| crystal | symmetry | case | method | remark | result |
|---|---|---|---|---|---|
| lanthanum nickel carbide (LaNiC) | P-1, no. 2 | - | DFT-r2SCAN | - | calculated Eg 0.0 eV |
| radium iron fluoride (RaFeF6) | C2/m, no. 12 | - | r2SCAN+U shifted to the HSE06 gap | - | calculated blueshift of the absorption onset from the bandgap 0.26 eV; direct absorption edge (α = 10 μm⁻¹) 4.51 eV; coefficient of direct absorption for 589 nm light 0.20 per μm; ideal PCE at 0.5 μm absorber thickness (direct transitions only) 9.8 % |
| lanthanum rhodium iridium antimonide (La2RhIr3Sb4) | P-4m2, no. 115 | - | DFT-r2SCAN | - | ωp 3.33 eV; RMS Fermi velocity 4.03 ×10⁵ m/s; λ × ρ0 19.2 ×10⁻¹⁶ Ω m²; lowest Drude plasma frequency 2.15 eV; maximum plasma frequency 3.79 eV; ρλ product along the best axis 15.4 ×10⁻¹⁶ Ω m² |
| barium zinc antimonide (Ba3Zn2Sb4) | C2/m, no. 12 | - | r2SCAN+rVV10 | - | ωp 1.16 eV; RMS Fermi velocity 4.07 ×10⁵ m/s; λ × ρ0 157 ×10⁻¹⁶ Ω m²; lowest Drude plasma frequency 0.27 eV; maximum plasma frequency 1.47 eV; ρλ product along the best axis 101 ×10⁻¹⁶ Ω m² |
| LaRhSi | P4/nmm | - | DFT-r2SCAN | - | ΔEf -1.0 eV per atom |
| strontium palladium platinum arsenide (Sr2PdPt3As4) | P-4m2, no. 115 | - | DFT-r2SCAN | - | volume-normalized absorption cross section of a small nanosphere in water (400–700 nm) 26 μm²/μm³; volume-normalized absorption cross section of a small nanosphere in water (700–1350 nm) 5.9 μm²/μm³ |
| Mg-Pd-Ga compound Mg6PdGa2 | P-62m, no. 189 | - | DFT-r2SCAN | - | volume-normalized absorption cross section of a small nanosphere in water (400–700 nm) 9.8 μm²/μm³; volume-normalized absorption cross section of a small nanosphere in water (700–1350 nm) 2.7 μm²/μm³ |
| Ba2NBr | R-3m, no. 166 | - | r2SCAN with spin–orbit coupling | - | spin splitting ΔEVB 0.00 meV; spin-splitting parameter α of the valence band 0.00 eV Å; conduction-band spin splitting 0.00 meV; spin-splitting coefficient α for conduction electrons 0.00 eV Å |
| hafnium cobalt palladium arsenide (Hf3Co2Pd2As4) | Pm, no. 6 | - | DFT-r2SCAN | - | net spin moment with SOC 1.48 μB per formula unit |
| Y-Pt-Au compound Y2PtAu | Pmc2_1, no. 26 | - | DFT-r2SCAN | - | atomic volume 23 Å^3/atom |
| Y4CBi2 | I4/mmm, no. 139 | - | r2SCAN+rVV10 | - | unscreened free-electron (Drude) plasma energy 3.03 eV; lowest bare plasma energy over all polarisations 2.70 eV; lowest volume plasmon energy Ep 14.72 eV; solar absorptance of an opaque sample 57 %; VLT (10 nm film) 48 %; spectral width of the hyperbolic regime 0.00 eV |
| barium aluminum arsenide (Ba3Al2As4) | Pnma, no. 62 | - | r2SCAN+rVV10 | - | elastic modulus c44 23.6 GPa; elastic modulus c55 29.8 GPa; elastic modulus c66 21.9 GPa |
| nickel indium tin selenide (Ni3InSnSe2) | R-3m, no. 166 | - | DFT-r2SCAN | - | average Ni Bader charge -0.01 e; average In Bader charge 0.70 e; average Sn Bader charge 0.59 e; average Se Bader charge -0.63 e |
| Rb2UBr6 | Fm-3m | - | r2SCAN+U | - | μ_U 1.96 Bohr magnetons |
| Sc-Rh-Zn compound Sc3RhZn2 | Cmmm, no. 65 | - | DFT-r2SCAN | - | interband part of Im ε(ω) at a photon energy of 3 eV 10; interband part of Im ε(ω) at a photon energy of 5 eV 9.5 |
| Mg2RhGeSi | C2/m, no. 12 | - | DFT-r2SCAN | - | ΔEf -0.5 eV per atom |
| PaSbH2 | R-3m, no. 166 | Sb-121 Moessbauer spectrometry | DFT-r2SCAN | - | isomeric shift of Sb referred to InSb 0.53 mm/s; Sb quadrupole interaction eQV_zz 0.17 mm/s; EFG Vzz (Sb) -0.38 ×10²¹ V/m²; asymmetry parameter of the electric field gradient at Sb 0.00 |
| La2PSe | R-3m, no. 166 | - | r2SCAN+rVV10 | - | volume-normalized absorption cross section of a small nanosphere in water (400–700 nm) 8.2 μm²/μm³; volume-normalized absorption cross section of a small nanosphere in water (700–1350 nm) 24 μm²/μm³ |
| yttrium silver tin sulfide (YAgSnS3) | Pnma, no. 62 | - | DFT-r2SCAN | - | S 3p orbital occupancy per atom 4.8; VBM-referenced center of mass of the occupied S 3p partial DOS -3.16 eV |
| erbium molybdenum silicide (Er2Mo3Si4) | P2_1/c, no. 14 | - | DFT-r2SCAN | - | unscreened free-electron (Drude) plasma energy 1.56 eV; lowest bare plasma energy over all polarisations 1.44 eV; lowest volume plasmon energy Ep 19.11 eV; solar absorptance of an opaque sample 48 %; VLT (10 nm film) 24 %; spectral width of the hyperbolic regime 0.00 eV |
| CaPtTeO6 | P312, no. 149 | - | DFT-r2SCAN | - | Pt 5d orbital occupancy per atom 7.6; VBM-referenced center of mass of the occupied Pt 5d partial DOS -3.47 eV; Te 5s orbital occupancy per atom 0.8; VBM-referenced center of mass of the occupied Te 5s partial DOS -9.91 eV; Te 5p orbital occupancy per atom 1.2; VBM-referenced center of mass of the occupied Te 5p partial DOS -5.99 eV |
| La-Bi compound La5Bi | Cmmm, no. 65 | - | DFT-r2SCAN | - | La-5d N(EF) per eV per La atom 1.11; La-4f N(EF) per eV per La atom 0.13; Bi-6s N(EF) per eV per Bi atom 0.035; Bi-6p N(EF) per eV per Bi atom 0.24 |
| BaFeAl3 | Pm-3m | - | DFT-r2SCAN | metallic, and in good metals electrons carry most of the heat | K/G 1.04; vl 5.48 km s⁻¹; transverse acoustic velocity 3.56 km s⁻¹; average speed of sound 3.90 km s⁻¹; TD 420 K; κ_min 0.92 W/m-K |
| NiAs-type CrTe | P6_3/mmc, no. 194 | - | DFT-r2SCAN | - | volume-normalized absorption cross section of a small nanosphere in water (400–700 nm) 16 μm²/μm³; volume-normalized absorption cross section of a small nanosphere in water (700–1350 nm) 17 μm²/μm³ |